NiCuZnAl (space group No. 216) | DFT (PBEsol) | atomic volume: 12.1 Å³/atom
Sc<sub>3</sub>Te<sub>2</sub>Se<sub>2</sub> (space group No. 12) | MACE-MPA-0 (machine-learned potential) | atomic volume: 25.6 Å³/atom